[MACE-MPA-0 (machine-learned potential)] MnS (P4/nmm), at 2 GPa: ΔH relative to the NiAs structure type = -3.870 meV per atom